Calculated properties

crystal & symmetry & system & theory & remark & result \\
\hline
3C-SiC & F-43m & Cd on C's site, charge +1, 3 unpaired electrons, no free-carrier scattering, 1e20 defects/cm³ & HSE06 (partly with r²SCAN force constants) + T-matrix and Boltzmann transport & the same calculation in r2SCAN missed its lab check on dopants that give free carriers; the defect's scattering is probably a little low; leaves out scattering by the defect's spin or reorientation; may not be converged in the phonon mesh; from a small supercell, whose images affect the defect strongly & lattice thermal conductivity at 300 K with defect scattering from force-constant changes only 245 W m-1 K-1 \\
the gas-phase dissociation WOS2 → WS2 + O & - & - & PBE0-D3(BJ)//ωB97X-D3(BJ) & not checked against measurements; a ground state's spin is unsure & D_0 6.35 eV \\
the reaction PF* → F* + P* on Ni/Si-terminated NiSi(111) & - & - & optB88-vdW//rev-vdW-DF2 & the same calculation in rev-vdW-DF2 missed its lab check & energy barrier for the surface reaction from the adsorbed initial state 0.35 eV \\
Si–Si backbond cleavage by aqueous OH⁻ at SiH-Si in the H-terminated Si9 dimer cluster model of Si(100) & - & 3 added explicit waters, c(etchant) = 1 mol/L, along the associative path & PBE0-D3(BJ)/SMD//B3LYP-D4 & this method missed its lab check & largest free energy barrier at 25 °C measured from the reactants or any preceding minimum 54.3 kJ mol⁻¹; decadic logarithm of the Eyring–Polanyi rate per bond in s⁻¹ at 25 °C with etchant at 1 mol dm⁻³ 3.3 \\
oxidation of the Si-Si linkage in SiH2(SiH3)-SiH3 (a molecular model of silicon) in aqueous media with Cl2 as the oxidant & - & +3 explicit H2O, 1 M etchant, 1-step oxidation & ωB97M-V/SMD//B3LYP-D4 & this method missed its lab check; the change with temperature is unreliable & largest free energy barrier at 80 °C measured from the reactants or any preceding minimum 110.9 kJ mol⁻¹; decadic logarithm of the Eyring–Polanyi rate per bond in s⁻¹ at 80 °C with etchant at 1 mol dm⁻³ -3.5 \\
dried a-SiO2 with strained, exposed Si sites and 1.4 free OH/nm² & - & aniline adsorbed, in-plane cell area 1.45 nm² & transition-state theory on optB88-vdW//r²SCAN+rVV10 & not checked against measurements; one patch of a glass that a learned potential made; the slab has a lower form & E_a(molecular desorption, 250 °C) in the Arrhenius rate law 1.72 eV; base-10 logarithm of the rate constant for desorption of the intact molecule in s⁻¹ at 150 °C -2.1; base-10 logarithm of the rate constant for desorption of the intact molecule in s⁻¹ at 250 °C 1.9; base-10 logarithm of the rate constant for desorption of the intact molecule in s⁻¹ at 350 °C 4.5; base-10 logarithm of the rate constant for desorption of the intact molecule in s⁻¹ at 450 °C 6.4 \\
Cu & Fm-3m & adsorbed atomic N on the (111) surface, unreconstructed, with the A step (close-packed, with a square microfacet), on the vicinal (557) surface with terraces 12.4 Å wide, one N per 7.6 Å of step, with N at the step, in an hcp hollow, bonded to 2 Cu of the step's edge and 1 Cu of the terrace & DFT (PBEsol) & - & height relative to the unrelaxed step edge 0.93 Å; lateral distance from the unrelaxed step edge (positive towards the lower terrace) -0.69 Å; minimum N-Cu distance 1.80 Å \\
H_i close to the Si(001)–Si3N4 boundary & - & z = 4.3 Å into a-Si3N4 (z = 0 at interface 2), nearest bonded atoms 1 N at q = +1 and 1 Si at q = -1 & HSE06 hybrid DFT & one site in one model; one charge is only metastable; this method missed its lab check; includes rebonding & total mass-weighted displacement, 0/-1 4.4 amu^½ Å \\
free-standing (001) slab of monoclinic (P21/c) HfO2 with 7 cation layers & - & without adsorbed species & LDA on r²SCAN+rVV10 geometries & not checked against measurements & surface energy σ (mean of both faces) 2.0 J/m²; energy measured from that of the bulk P21/c monoclinic structure 468.2 meV per cation; absolute electrostatic potential energy difference between the vacuum regions on either side of the slab 0.02 eV \\
bare W(110) & - & H2O adsorbed on a full inhibitor layer of hexamethyldisilazane (bound by SiMe3(NHSiMe3) → Si2C6H18N* + ½ H2; 2.0 per nm²), 1.48 nm² cell & rev-vdW-DF2//r²SCAN+rVV10 & r2SCAN+rVV10 missed its lab check on layers' densities and losses; includes a rearrangement of the surface; some of the layer's molecules broke further as it was packed & molecular adsorption energy (negative if bound) -0.57 eV \\
clean TiN(100) vs. a-SiO2 with 4.1 OH/nm² & - & initial uptake of RuO4 after the inhibitor trichloro(propyl)silane (100 Pa; a layer with a one-molecule gap in each cell wherever it stays), p_precursor = 10 Pa & transition-state theory on rev-vdW-DF2//r²SCAN+rVV10 (no better than guessing on published processes) & this method missed its lab check on sticking probabilities; first steps on ideal surfaces, not a film's selectivity; one patch of a glass that a learned potential made; the limits are for a further step that takes 1 s or no time; the slab has a lower form; this approach missed its lab check on selectivity; uptake on TiN(100) may be too high & lower limit of lg(r_TiN(100)/r_SiO2) at 150 °C 12.2; lower limit of lg(r_TiN(100)/r_SiO2) at 250 °C 10.7; lower limit of lg(r_TiN(100)/r_SiO2) at 350 °C 9.6; upper bound of the log10 uptake-rate ratio of TiN(100) to SiO2 at 150 °C 24.7; upper bound of the log10 uptake-rate ratio of TiN(100) to SiO2 at 250 °C 23.1; upper bound of the log10 uptake-rate ratio of TiN(100) to SiO2 at 350 °C 21.9 \\
pristine am-InGaZnO4 surface & - & C atom (in C5HF6O2; bonded to 3 F and C; one of 2 alike) of reacted hexafluoroacetylacetone (enol) (split into C5HF6O2 (on In and Zn) and H (on O)), surface concentration Γ = 0.86 nm⁻² & PBEsol ΔSCF on r²SCAN+rVV10 geometries & not checked against measurements; one small patch, and a learned potential made the glass; other products may be lower; less sure, as electrons probably drifted into a level that the hole pulls down & C 1s binding energy shift relative to gas-phase Hhfac (C bonded to 3 F and C, at 1.32, 1.34, 1.35 and 1.54 Å from its heavy neighbors) -0.75 eV \\
loss of one H atom from adsorbed CH3CH2CH2 to the Mo(321) surface, leaving CH3CH2CH* and H* & - & - & harmonic transition-state theory on RPBE//rev-vdW-DF2 & - & 200 °C forward rate constant, log10(k/s⁻¹) 4.9; 300 °C forward rate constant, log10(k/s⁻¹) 6.2; 400 °C forward rate constant, log10(k/s⁻¹) 7.2; log10(k_rev/s⁻¹) at 300 °C, per site at unit coverages 5.7 \\
aqueous species Ba(NH3)(OH)(H2O)6⁺ & - & distorted square antiprismatic, singlet & B3LYP-D4/C-PCM with no outer waters & - & d(O–H) of the most positively charged hydrogen 0.970 Å; zero-point vibrational energy 488.1 kJ mol⁻¹; co-ordination number of the barium centre 8 \\
bare (111)-oriented rhodium surface & - & O atom (in C4H10AlO; bonded to C and Al, and to Rh of the surface) of reacted AlMe2(OiPr) (split into C4H10AlO (on Rh) and CH3 (on Rh)), surface concentration Γ = 1.01 nm⁻² & RPBE ΔSCF on r²SCAN+rVV10 geometries & not checked against measurements; other products may be lower & core-level O 1s binding-energy shift (relative to O bonded to C and Al in gaseous AlMe2(OiPr), after adding the adsorbate-free surface's work function) -0.80 eV \\
wz-AlN with Sc on 50% of all cation sites, ordered into alternate cation layers along c & - & no applied stress, Al24Sc24N48 supercell, polarization reversed uniformly by way of the layered hexagonal phase & DFT (PBEsol) & not checked against measurements & polarization switching barrier 40.6 meV per formula unit; energy of the polarization-reversed state with respect to the starting state, for a fixed dopant arrangement 0.0 meV per formula unit \\
gaseous ZrClBr⁻ & - & anion of: bromochlorozirconium & ωB97M-V//ωB97X-D3(BJ) & a ground state's spin is unsure & ground-state 2S + 1 value 2 \\
reaction Ru(C2H5)Cp(CO)2(g) + 16 O3(g) → Ru(s) + 9 CO2(g) + 5 H2(g) + 16 O2(g) & - & - & RPBE//rev-vdW-DF2 & this method missed its lab check, putting depositions too far uphill & reaction energy (electronic) -55.39 eV; reaction Gibbs energy at 200 °C with all gaseous species at partial pressures of 1 bar -64.20 eV; reaction Gibbs energy at 300 °C with all gaseous species at partial pressures of 1 bar -65.91 eV; reaction Gibbs energy at 400 °C with all gaseous species at partial pressures of 1 bar -67.60 eV \\
an isolated pair of neutral Ne and Y atoms & - & lowest electronic state found, head-on collision, by centre-of-mass energy & scalar-relativistic ωB97M-V & not checked against measurements & distance of closest approach at 1 eV 2.072 Å; distance of closest approach at 3 eV 1.773 Å; distance of closest approach at 10 eV 1.482 Å; distance of closest approach at 30 eV 1.210 Å; distance of closest approach at 100 eV 0.908 Å; distance of closest approach at 300 eV 0.683 Å \\
pair of neutral Ar and Cs atoms in vacuum & - & lowest electronic state found, relative to the separated-atom limit & scalar-relativistic LDA & not checked against measurements & two-body interaction energy at 0.6 Å separation 995.5 eV; two-body interaction energy at 0.7 Å separation 604.3 eV; two-body interaction energy at 0.8 Å separation 394.5 eV; two-body interaction energy at 0.9 Å separation 268.4 eV; two-body interaction energy at 1 Å separation 187.4 eV; two-body interaction energy at 1.1 Å separation 131.8 eV \\
single-atom I adsorbate on the mixed Al+Sc termination of Al3Sc(111) & - & - & RPBE//rev-vdW-DF2 & the same calculation in rev-vdW-DF2 missed its lab check & E_ads (negative if bound) -2.51 eV; ΔE_form (ref. HI(g) and H2(g)) -1.48 eV \\
reaction Co(iPr-amd)* + O* → Co(CH3CH(CH2)NC(CH3)NCH(CH3)CH3)* + OH* on Co(0001) & - & iPr-amd: N,N'-diisopropylacetamidinate & rev-vdW-DF2 & this method puts whole depositions too far uphill & energy change of the surface reaction, each species adsorbed on its own 0.20 eV \\
the gas-phase dissociative ionization e⁻ + HfH(NMe2)3 → HfH(NMe2)2 + NMe2⁺ + 2 e⁻ & - & - & B2GP-PLYP-D3(BJ)//ωB97X-D3(BJ) & not checked against measurements; a ground state's spin is unsure; the ion is taken intact, though it has a lower isomer & 0 K thermochemical threshold energy 13.20 eV \\
pair of neutral Ir atoms in vacuum & - & lowest state found, head-on (180° c.m. scattering), c.m. energies & scalar-relativistic CCSD(T) & not checked against measurements; lacks spin-orbit coupling, which matters here & distance of closest approach at 3 eV 1.744 Å; distance of closest approach at 10 eV 1.617 Å; distance of closest approach at 30 eV 1.446 Å; distance of closest approach at 100 eV 1.223 Å; distance of closest approach at 300 eV 1.006 Å \\